First-principles data

Task: estimate the PBE+D3 result for the (111) cubic LuH$_2$ surface (5.8 Å thick).
Answer: average DOS within approximately ±0.2 eV of the Fermi level 0.229 states/eV per atom

Q: What does DFT (PBEsol) give for the (111) CaF2-type CoSi$_2$ surface (18.4 Å thick)?
A: The average DOS within approximately ±0.2 eV of the Fermi level is 0.477 states/eV per atom.

Q: What does revPBE give for a (10$\bar{1}$1) thin film of Li$_3$Al$_2$ (approximately 11 Å thick, {411} in cubic notation)?
A: The average DOS within approximately ±0.2 eV of the Fermi level is 0.301 states/eV per atom.

Q: What does DFT (PBEsol) give for the (100) monoclinic Ru$_5$Rh surface in C2/m (6.5 Å thick)?
A: The average DOS within approximately ±0.2 eV of the Fermi level is 0.982 states/eV per atom.

Task: estimate the DFT (PBEsol) result for costibite (CoSbS).
Answer: average DOS within approximately ±0.2 eV of the Fermi level 0.189 states/eV per atom

Task: estimate the r²SCAN+D4 result for orthorhombic Ga$_3$NAs$_2$ in Imm2.
Answer: average DOS within approximately ±0.2 eV of the Fermi level 0.017 states/eV per atom

Task: estimate the r²SCAN+D4 result for the (001) surface of AuSb2 in Pa-3 (10.2 Å film).
Answer: average DOS within approximately ±0.2 eV of the Fermi level 0.370 states/eV per atom

Task: estimate the WC result for the (0001) delta-Al$_3$Ni$_2$ surface in P$\bar{3}$m1 (14.7 Å thick).
Answer: average DOS within approximately ±0.2 eV of the Fermi level 0.261 states/eV per atom

Task: estimate the LDA (VWN) result for cubic VZn$_3$ in Pm$\bar{3}$m.
Answer: average DOS within approximately ±0.2 eV of the Fermi level 0.473 states/eV per atom and mean Fermi velocity ⟨v$_F$⟩ 3.734 10⁵ m/s

Q: What does DFT (PBE) give for the (100) surface of RhAuPb4 in I422 (7.0 Å film)?
A: The average DOS within approximately ±0.2 eV of the Fermi level is 0.508 states/eV per atom.

Q: What does DFT (PBE) give for a (100) film of BiAs (about 11 Å thick, with P for the outermost As)?
A: The average DOS within approximately ±0.2 eV of the Fermi level is 0.169 states/eV per atom.

Task: estimate the DFT (PBEsol) result for the (11$\bar{2}$0) ε-Hf$_3$N$_2$ surface (8.0 Å thick).
Answer: average DOS within approximately ±0.2 eV of the Fermi level 0.598 states/eV per atom

Q: What does r2SCAN meta-GGA give for the (100) tetragonal NbCrC surface in P4/nmm (4.6 Å thick) (remark: doubtful)?
A: The average DOS within approximately ±0.2 eV of the Fermi level is 0.562 states/eV per atom, the spin polarization ratio near the Fermi energy is 16.26 % and the maximum local spin moment is 2.410 Bohr magnetons.

In the lab, Fe2O3 (R-3c) shows an ordered moment of 4.9 μB (α, for Fe, 4.2 K).
Task: estimate the DFT (PBEsol) result for rhombohedral Fe$_2$O$_3$ in R$\bar{3}$c.
Answer: average DOS within approximately ±0.2 eV of the Fermi level 0.799 states/eV per atom, spin polarization ratio near the Fermi energy -97.95 % and maximum local spin moment 0.933 Bohr magnetons

Task: estimate the PBE+D3(BJ) result for an ultrathin sheet of monoclinic ZrSe$_3$ in P2$_1$/m (2-layer slab) (remark: doubtful).
Answer: average DOS within approximately ±0.2 eV of the Fermi level 0.082 states/eV per atom

Task: estimate the DFT (PBE) result for a (100) film of Pd2GaSb (about 7 Å thick (on the ordered crystal's own axes), with Bi for the outermost Sb).
Answer: average DOS within approximately ±0.2 eV of the Fermi level 0.415 states/eV per atom

Q: What does BLYP give for the (111) cubic LuIn$_3$ surface in Pm$\bar{3}$m (10.4 Å thick) (remark: doubtful)?
A: The average DOS within approximately ±0.2 eV of the Fermi level is 0.500 states/eV per atom.

Q: What does DFT-LDA give for the (0001) rhombohedral BaPb$_3$ surface in R$\bar{3}$m (5.7 Å thick)?
A: The average DOS within approximately ±0.2 eV of the Fermi level is 0.452 states/eV per atom.

Task: estimate the DFT-LDA result for orthorhombic W$_2$Mo in Fmmm.
Answer: average DOS within approximately ±0.2 eV of the Fermi level 0.522 states/eV per atom and mean Fermi velocity ⟨v$_F$⟩ 7.493 10⁵ m/s

Task: estimate the DFT-LDA result for monoclinic Cu$_2$Ni$_3$Sn$_2$ in C2/m.
Answer: average DOS within approximately ±0.2 eV of the Fermi level 0.611 states/eV per atom

Task: estimate the r2SCAN meta-GGA result for the (110) CsCl-type RuTi surface (8.7 Å thick).
Answer: average DOS within approximately ±0.2 eV of the Fermi level 0.635 states/eV per atom

Task: estimate the DFT-LDA result for the (11$\bar{2}$0) hexagonal LaY surface in P$\bar{6}$m2 (7.1 Å thick).
Answer: average DOS within approximately ±0.2 eV of the Fermi level 1.559 states/eV per atom

Task: estimate the DFT (PBEsol) result for orthorhombic HfTiGe$_2$ in Amm2.
Answer: average DOS within approximately ±0.2 eV of the Fermi level 0.472 states/eV per atom and mean Fermi velocity ⟨v$_F$⟩ 4.124 10⁵ m/s

Q: What does DFT (PBE) give for the (10$\bar{1}$0) trigonal CrMnTe$_2$ surface in P$\bar{3}$m1 (14.2 Å thick)?
A: The average DOS within approximately ±0.2 eV of the Fermi level is 0.546 states/eV per atom, the spin polarization ratio near the Fermi energy is -1.23 % and the maximum local spin moment is 4.137 Bohr magnetons.